When Rb2PO3 in #12 is calculated with HSE06, the computed bandgap energy is 5.40 eV.

When CuScSnTe3 in #63 is calculated with HSE06, the computed bandgap energy is 0.58 eV.

We ran HSE06 on InPSe2S2 in C2 and found that its computed bandgap energy is 2.74 eV.

When CsRb2V3F12 in #2 is calculated with HSE06, the computed bandgap energy is 3.33 eV.

When Cs4Cu2BiAs in #38 is calculated with HSE06, the computed bandgap energy is 1.61 eV.

We ran HSE06 on YbMgSi in Pnma and found that its computed bandgap energy is 0.00 eV.

We ran HSE06 on Rb3MgNi2F9 in #164 and found that its computed bandgap energy is 6.40 eV.

We ran HSE06 on K2Sr3Mn2(P2O7)3 in P21 and found that its computed bandgap energy is 5.51 eV.

When SnGeCl4 in C2/m is calculated with HSE06, the computed bandgap energy is 3.19 eV.

We ran HSE06 on C8H12CaN2O8 in P21/c and found that its computed bandgap energy is 5.81 eV.

We ran r2SCAN+rVV10 on RbCu2PuBr6 in #148 and found that its computed bandgap energy is 0.98 eV.

We ran r2SCAN+U on SrMo(PO4)2 in #2 and found that its computed bandgap energy is 2.11 eV.

We ran HSE06 on RbPbTmCl6 in #149 (remark: 4f levels left out) and found that its computed bandgap energy is 5.50 eV.

We ran HSE06 on mimetite (Pb5(AsO4)3Cl) and found that its computed bandgap energy is 4.31 eV.

When Tl2PbMnBr6 in #148 is calculated with HSE06, the computed bandgap energy is 3.54 eV.

When NaRaPO4 in #156 is calculated with HSE06, the computed bandgap energy is 6.10 eV.